Calculated properties

- La2Pt3NiSi4 in C222: rev-vdW-DF2 electronic DOS in a window of about ±0.4 eV centered on the Fermi energy 0.532 states/eV per atom
- CaRh<sub>4</sub>As<sub>3</sub> in #123: PBEsol electronic DOS in a window of about ±0.4 eV centered on the Fermi energy 0.453 states/eV per atom
- Ta<sub>4</sub>W<sub>3</sub> in #166, Nb at the Ta position (next to 5 Ta and 3 W), 1/16 substitution: PBEsol electronic DOS in a window of about ±0.4 eV centered on the Fermi energy 0.819 states/eV per atom
- CaNiGa<sub>4</sub> in #51: HISS electronic DOS in a window of about ±0.4 eV centered on the Fermi energy 0.235 states/eV per atom
- Sc<sub>3</sub>Ni<sub>8</sub>In in #156, Lu at the Sc position (next to 1 In, 12 Ni and 3 Sc), 16.7% Lu doping: optB86b-vdW electronic DOS in a window of about ±0.4 eV centered on the Fermi energy 0.838 states/eV per atom
- LaTiPO in P4/nmm, Zr substituting for La, 1 in 8: PBEsol electronic DOS in a window of about ±0.4 eV centered on the Fermi energy 0.532 states/eV per atom
- YNi<sub>3</sub>Zn<sub>2</sub> in #65, neutral vacant Ni site (12-fold site), 36-atom supercell: HSE06 electronic DOS in a window of about ±0.4 eV centered on the Fermi energy 0.448 states/eV per atom
- YRhAu2 in P4/mmm, Hf substituting for Y, 1 in 8: LDA electronic DOS in a window of about ±0.4 eV centered on the Fermi energy 0.242 states/eV per atom